Calculated properties

Hf$_{2}$ZrS$_{2}$Se$_{4}$ (space group No. 12) (-3% biaxial strain parallel to (001), zero out-of-plane strain) was studied in DD-RSH-CAM, where its calculated lowest direct bandgap equals 1.218 eV.
ScZrGa4 (space group F-43m) was studied in hybrid DFT (HSE06), where its isotropic Poisson ratio (VRH) equals 0.204, its polycrystalline P-wave velocity equals 5.639 km/s, its transverse sound velocity v$_{t}$ of the polycrystalline aggregate equals 3.439 km/s and its elastic Debye temperature θ$_{D}$ equals 438.0 K.
Within DFT (r2SCAN), Ga4P2AsSb (space group P3m1) (+2% uniaxial strain along [1-100]) (remark: without LO-TO splitting) is found to have a highest phonon wavenumber at q = 0 (without LO–TO splitting) of 364 cm⁻¹.
Within DFT (r2SCAN), Hf$_{2}$WC$_{3}$ (space group No. 164) is found to have a density of states N(E) averaged over approximately E$_{F}$ ± 0.2 eV of 0.217 states/eV per atom, a directionally averaged bare plasma frequency of 3.516 eV, a Drude ħω_p (ab-plane component) of 3.567 eV, a ħω_p,c of 3.412 eV, a ⟨ρλ⟩ (orientational average) of 21.08 10⁻¹⁶ Ω m² and a basal-plane ρλ of 20.20 10⁻¹⁶ Ω m².
Sc$_{2}$AlN$_{3}$ (space group No. 59) was studied in DFT (PBEsol) (remark: doubtful), where its conduction-band effective mass equals 0.32 m0.
BeZnTe$_{2}$ (space group No. 160) (biaxially strained by +1.2% in the (0001) plane) was studied in PBEsol+D3(BJ), where its volume equals 24.4 Å^3/atom.
ScZrN (space group No. 187) was studied in MS-PBEl, where its volume equals 16.1 Å^3/atom.
TiSiN2O (space group Cc) was studied in DFT (r2SCAN) (remark: doubtful), where its hole effective mass (harmonic mean over directions) equals 2.501 m0.
Within GAM, Sc$_{3}$AgGa$_{2}$ (space group No. 123) is found to have a volume of 19.7 Å^3/atom.
MgPb$_{2}$SnTe$_{3}$S (space group No. 6) was studied in DFT (r2SCAN), where its volume equals 31.4 Å^3/atom.
Pd$_{9}$AlIn$_{2}$ (space group No. 71) (biaxially strained by +1.6% in the (001) plane) was studied in PET-MAD-S 1.6 (machine-learned potential) (remark: without LO-TO splitting), where its highest phonon wavenumber at q = 0 (without LO–TO splitting) equals 229 cm⁻¹.
RbTlAu$_{2}$Te$_{2}$ (space group No. 12) was studied in DFT (PBEsol), where its calculated electronic band gap equals 0.00 eV.